Calculated properties

Ba2TiRuO6 in No. 123; DFT (PBE); density of states within about 0.2 eV of the Fermi level 0.382 states/eV per atom; spin polarisation near the Fermi level 18.34 %
RuCoInAl in P4mm; optB88-vdW; density of states within about 0.2 eV of the Fermi level 0.735 states/eV per atom; mean Fermi velocity 2.937 10⁵ m/s
PtAg4 in No. 229, lattice fixed to that of PtHg4; revTPSS; density of states within about 0.2 eV of the Fermi level 0.282 states/eV per atom
NiIn2TiO6 in No. 187; DFT (r2SCAN); density of states within about 0.2 eV of the Fermi level 0.143 states/eV per atom
AlAg in No. 166, lattice fixed to that of AlCu; DFT (PBEsol); density of states within about 0.2 eV of the Fermi level 0.320 states/eV per atom
TaWSe2Te2 in No. 187, under an applied pressure of 4 GPa; rev-vdW-DF2; density of states within about 0.2 eV of the Fermi level 0.520 states/eV per atom
Li3Ge2 in P4/mbm; DFT (PBEsol) (remark: doubtful); density of states within about 0.2 eV of the Fermi level 0.277 states/eV per atom
TlSbPBr in No. 160, under biaxial strain of +1.6% in the (0001) plane; DFT (PBE); density of states within about 0.2 eV of the Fermi level 0.104 states/eV per atom
D022 NbPd3 in No. 139; DFT (PBE); density of states within about 0.2 eV of the Fermi level 0.493 states/eV per atom; mean Fermi velocity 4.414 10⁵ m/s; Drude plasma energy (mean over directions) 4.378 eV; Drude plasma energy (in the basal plane) 4.756 eV; Drude plasma energy (along c) 3.499 eV; resistivity times mean free path, ρλ (mean over directions) 13.33 10⁻¹⁶ Ω m²
rock-salt ZnTe in No. 225; WC; density of states within about 0.2 eV of the Fermi level 0.490 states/eV per atom; mean Fermi velocity 6.746 10⁵ m/s
Nb3C2 in No. 194; WC; density of states within about 0.2 eV of the Fermi level 0.658 states/eV per atom
fluorite-type NiSi2, -3% strain applied along the [110] axis; DFT (PBE); density of states within about 0.2 eV of the Fermi level 0.295 states/eV per atom; mean Fermi velocity 6.298 10⁵ m/s